Computed values

Calculations on Si_{i} in β-gallium(III) oxide (C2/m) (charge state +4, free-carrier scattering neglected, defect concentration 1 × 10²⁰ cm⁻³, T = 300 K, RTA) with r²SCAN + T-matrix and Boltzmann transport (remark: this method missed its lab check on dopants that give free carriers; the defect's scattering is probably a little low; rough, as a distortion around the defect is nearly unstable) yield a phonon frequency at 50% thermal conductivity accumulation of 2.1 THz and a mean free path below which phonons carry 50% of the heat of 35 nm.
Calculations on Ir on Zn's site in ZnInGaO4 (R3m) (ordered model, charge +3, no free-carrier scattering, 1e20 defects/cm³, 300 K, relaxation-time approximation) with PBEsol (partly with r²SCAN force constants) + T-matrix and Boltzmann transport (remark: the same calculation in r2SCAN missed its lab check on dopants that give free carriers; the defect's scattering is probably a little low; the real, disordered material conducts heat much less well) yield a phonon frequency at 50% thermal conductivity accumulation of 1.2 THz and a mean free path below which phonons carry 50% of the heat of 280 nm.
With PBEsol (partly with r²SCAN force constants) + T-matrix and Boltzmann transport, we obtain for La_{Si} in 4H-silicon carbide (4H polytype, quasi-cubic (k) Si site, neutral, 1 unpaired electron, 1×10²⁰ cm⁻³, 300 K, RTA) (remark: the same calculation in r2SCAN missed its lab check; leaves out scattering by the defect's spin or reorientation; from a small supercell, whose images affect the defect strongly; the force constants are rough; sensitive to a small gap between the defect's levels) a phonon frequency at 50% thermal conductivity accumulation of 6.0 THz and a mean free path below which phonons carry 50% of the heat of 89 nm.